Computed values

[r²SCAN] InSbSe (Pm): calculated electronic band gap = 1.1 eV
[r2SCAN+U] orthorhombic LaFeO3 (Pnma, orthorhombic), neutral O monovacancy, O-rich: formation enthalpy = 4.9 eV
[r²SCAN] MAB phase Mn2AlB2: mass per unit volume = 5.49 g cm⁻³, cohesive energy of the solid = 4.88 eV per atom, DOS at the Fermi level = 0.355 per eV per atom
[RPBE] TbMgNi (Cmcm), (010) surface: RPBE adsorption energy of C = 2.44 eV
[r²SCAN] Pt2Mo-type VNi2 (Immm): average energy of a set of vacancies = 2.11 eV
[r²SCAN] Hf16Mo16C31F (R3m), no spin: formation energy from the elements = -0.6 eV per atom
[r2SCAN+rVV10] cubic CdS(1 0 0) slab (F-43m, cubic): surface formation energy = 0.7 J/m2
[r²SCAN] Ag16Cu8RuP7Se32 (P1, triclinic) (remark: the magnetic order is undecided): net magnetic moment μ = 0.0 μ_B/atom
[r²SCAN] Tm2InTe (Cmcm), (010) surface: surface formation energy = 0.4 J/m2
[r2SCAN+D4] Y3Zr2N4 (P-3m1): calculated electronic band gap = 0.0 eV
[r²SCAN] NiAs-type IrSn (P63/mmc), (20-21) surface: surface formation energy = 1.6 J/m2
[GGA-PBEsol] Sr3CuZr4(AsO4)8 (P1, triclinic) (remark: the magnetic order is undecided): largest atomic magnetic moment = 0.60 Bohr magnetons, saturation magnetization = 0.02 T, energy change from FM to the most stable non-FM ordering = 0.0 meV per magnetic atom
[r²SCAN] Ni5Pd2 (Ibam, orthorhombic): net magnetic moment μ = 0.6 μ_B/atom
[r²SCAN] LaCuOS(1 0 2) slab (P4/nmm, tetragonal): valence band maximum below the vacuum level = 3.6 eV
[r²SCAN] SrZnAl(0 0 1) slab (C2/m, monoclinic): workfunction = 2.3 eV
[r²SCAN] As5Se8 (F-43m, cubic): formation energy from the elements = 0.0 eV per atom